Calculated properties

Within HSE, the (1 0 1) face of silver magnesium indium selenide AgMg2InSe4 (space group I-42m) (outermost layer half a layer of Ag, subsurface Se, from the bulk band edges) is found to have an electron affinity of 4.16 eV.

Within r²SCAN, wurtzite-kesterite Cu2ZnSiS4 is found to have a nearest neighbours (Si–S) of 2.14 Å, a nearest neighbours (Cu–S) of 2.28 Å and a nearest neighbours (Zn–S) of 2.32 Å.

Within r²SCAN with HSE06 band edges, interstitial H in SrVO2(SeO3)F (space group Pbca) (remark: further charges may be stable) is found to have an emission width at 300 K (hole capture at charge 0) of 0.66 eV.

Within HSE, Tm-site vanadium in rubidium thulium oxide RbTmO2 (space group R-3m) (remark: 4f levels left out) is found to have a transition level above valence band (+2/+1) of 1.51 eV, a transition level below conduction band (+2/+1) of 3.65 eV, a transition level above valence band (+1/0) of 2.51 eV, a transition level below conduction band (+1/0) of 2.65 eV, a transition level above valence band (0/-1) of 3.79 eV and a transition level below conduction band (0/-1) of 1.37 eV.

The (0 0 1) face of Pd-Pb-Bi compound Pd2PbBi (space group Cm) (outermost layer Pb, subsurface Pd) was studied in r²SCAN, where its work function equals 3.94 eV.

Within r²SCAN+rVV10 with HSE06 band edges, Se-site F (FSe) in Cd4Te3Se (space group P-43m) (at the chemical potential limit most favorable to the defect) is found to have a formation energy with Fermi level at valence band top (charge +1) of 0.40 eV and a formation energy with Fermi level at valence band top (charge -1) of 2.87 eV.

S-site P (PS) in alpha-Tb2S3 (multiplicity 4, Wyckoff letter c, fractional position 0.12, 0.25, 0.94) was studied in r²SCAN with HSE06 band edges (remark: 4f levels left out), where its transition level above valence band (+1/-1) equals 1.13 eV and its transition level below conduction band (+1/-1) equals 0.19 eV.

Within r²SCAN+rVV10 with HSE06 band edges, antisite Sr on the Ca sublattice (SrCa) in strontium calcium telluride SrCa2Te3 (space group Immm) (at the chemical potential limit most favorable to the defect) is found to have a formation energy with Fermi level at valence band top (charge 0) of 0.05 eV.